First-principles data

A Ta atom (in C12H29N3Ta; bonded to 3 N, and to 2 O of the surface) of the adsorbed product of the step O-H* + Ta(NtBu)(NEt2)3 → O-Ta(NtBu)(NEt2)2* + HNEt2 on a-Ta₂O₅ with OH coverage of 4.7 nm⁻² (surface coverage 0.79 nm⁻²) was studied in HSE06 ΔSCF on r2SCAN+rVV10 geometries (remark: its lab check passed, but had no case like this; one small patch, and a learned potential made the glass; the surface is metastable, as it has a lower form; its calibration, in a metal, may not carry over; the product may have lower forms; less sure for a transition metal in a compound), where its Ta 4f7/2 BE (vs. E_vac of the adsorbate-free surface, one-point calibration to experiment) equals 28.24 eV.
Sc on Hf's site next to interstitial Li in monoclinic HfO2 (space group P21/c) (charge +1, spin 1/2, about C1 symmetry, nucleus: O with 3 Hf at 2.03 to 2.18 Å, 2.79 Å from the atom with the most spin) was studied in r2SCAN on HSE06 geometries (remark: the sign means little, as η is near 1), where its oxygen-17 quadrupole coupling constant (QCC) equals 1.17 MHz.
SiCl₄ adsorbed on Si-terminated ZrSi₂(021) (axes c < a < b) was studied in rev-vdW-DF2 (remark: this method missed its lab check on binding energies), where its free energy of adsorption with harmonic vibrational contributions at 200 °C and 10 Pa equals 0.81 eV, its free energy of adsorption with harmonic vibrational contributions at 300 °C and 10 Pa equals 1.04 eV and its free energy of adsorption with harmonic vibrational contributions at 400 °C and 10 Pa equals 1.27 eV.
Within GGA-PBEsol, the band of the symmetric C-H stretch of CH3 bonded to O (one mode per cell) at the reacting site before the step OMe* + H* → MeOH (earlier: MeOH dissociates at a bond to H) on clean (110) surface of molybdenum (lateral cell size 1.1 nm²) is found to have an average interatomic distance in the bonds that stretch of 1.103 angstrom.
gaseous Cu(acac)(C2Me2) (name: (acetylacetonato)(2-butyne)copper) was studied in ωB97X-D3(BJ), where its Cu partial atomic charge (Hirshfeld) equals 0.43 e, its Hirshfeld charge on the 2,4-pentanedionato ligand equals -0.43 e and its Hirshfeld charge on the 2-butyne ligand equals 0.01 e.
A Pt(Ti) center in rutile TiO₂ (space group P4₂/mnm) (spin state with total moment 2 μB for defect charge +2 and 1 μB for defect charge +1) was studied in HISS (remark: the spin is unsure; the carrier changes its orbital on the way; depends on the cell's size; the host also self-traps holes; from an extrapolated curve; such barriers missed their lab check, and real ones can be far lower), where its hole capture barrier Eb (classical, CCD, initial charge state q = +1) equals 0.01 eV.
Within harmonic transition-state theory on rev-vdW-DF2, the reaction Ti(CH3)2Cp2* → Ti(CH3)Cp2* + CH3* on Si/Ti-terminated C54-TiSi2(131) (axes a < b < c) (remark: this method missed its lab check on barriers; the barrier may be too low, as DFT didn't follow the whole path) is found to have a base-10 logarithm of the forward reaction rate constant in s⁻¹ at 200 °C of 9.3, a base-10 logarithm of the forward reaction rate constant in s⁻¹ at 300 °C of 10.1, a base-10 logarithm of the forward reaction rate constant in s⁻¹ at 400 °C of 10.6 and a log10 of the reactive sticking coefficient at 300 °C of 0.0.
Interstitial N in C (space group Fd-3m) (net spin 1 μB at charge 0 and 0 μB at charge -1) was studied in HISS, where its ΔQ (0/-1) equals 0.24 amu^½ Å and its maximum ionic displacement between the 0 and -1 charge states equals 0.02 angstrom.
the aqueous ligand-exchange step [Ge(C₃H₂O₄)(OH)₃(H₂O)]⁻ + C₃H₄O₄ = [Ge(C₃H₂O₄)₂(OH)(H₂O)]⁻ + 2 H₂O (ligand, in any protonation state: malonate) was studied in ωB97M-V/SMD//B3LYP-D4 with no outer waters (remark: not checked against measurements, and ωB97M-V/SMD's mean absolute error on binding constants is 9.3 log units), where its common logarithm of the reaction equilibrium constant at 25 °C equals 5.9 and its standard free energy of reaction (ΔG°_r, 25 °C) equals -33.8 kJ/mol.
A Ga atom (with a share of the trapped electrons; neighbours O at 1.88, 1.93 and 1.94 Å; nearest metal Zn at 2.40 Å; 1.53 Å from the defect) at an O vacancy with one H 3.6 Å away (charge -1; as H on metal; the missing O was bonded to 2 In and 1 Zn; the metals nearest to the vacant site are Zn at 1.4 Å, Ga at 1.5 Å, In at 2.4 Å, Zn at 2.9 Å and Zn at 3.5 Å) in amorphous InGaZnO4 (cooled at 3 K/ps) was studied in LAK ΔSCF on r2SCAN geometries (remark: not checked against measurements; a learned potential made the glass; metals trap two of the electrons, and in HSE06 such forms are almost never as stable as charge +1; without the cell's charged background, about 0.2 eV higher per unit of positive charge), where its ΔBE(Ga 2p) relative to the Ga mean in the defect-free film equals -0.37 eV.
the clean InP(110) surface after uptake of 8.2 Br atoms/nm² (lateral cell area of 1.47 nm²) was studied in HSE06//r2SCAN+rVV10 (remark: a rebuilt layer, which a real surface needn't reach; r2SCAN+rVV10 missed its lab check on level shifts), where its vacuum potential energy step change from the unmodified surface, relative to the deep-slab potential equals 1.72 eV.
Within GGA-PBEsol, a 4-atom Nb cluster on α-cristobalite SiO2(101) with 2.4 OSiMe3 and 2.4 OH per nm² (lowest form found, unreacted with the surface) (remark: the same calculation in r2SCAN+rVV10 missed its lab check; may include a change of the surface itself; an atom lies within the surface; rests on an intact structure that is metastable against reacting with the surface; the program warned about an electronic state) is found to have a mean adsorption energy per atom relative to free atoms (positive = exothermic) of 4.45 eV.